Computed values

Formula	System	Method	Remark	Minimum Ni–Ni bond length [Å]	Ni-Ni bond length (max) [Å]	Length of the Ni-Cl bond to the adsorbed species [Å]
bare Ni(111)	surface Ni atom (bonded to 9 Ni, and to Cl of the adsorbate; level with the adsorbate-free surface's top heavy atom; one of 3 alike) beside reacted MoO2Cl2 (split into ClMoO2 (on Ni) and Cl (on Ni)), coverage 1.20 per nm²	r²SCAN+rVV10	other products may be lower	2.41	2.51	2.28